Within RPBE, P-doped Σ7 (321)[1̄11] symmetric tilt grain boundary in bcc W (area per solute atom of 0.94 nm²) (remark: the same calculation in r2SCAN missed its lab check) is found to have a segregation energy from a substitutional site in bulk W (negative if bound) (most stable site) of -2.33 eV.